First-principles data

DFT (PBEsol) run on monoclinic ordered Zr0.75Ti0.25Se2 (Cm, monoclinic) finished: ρ = 6.036 g/cc, nearest-neighbor distance averaged over all atoms = 2.623 angstrom, cell parameter a = 10.60 angstrom, lattice parameter b = 7.665 angstrom, c-axis lattice parameter = 7.208 angstrom, β (conventional cell) = 116.4 °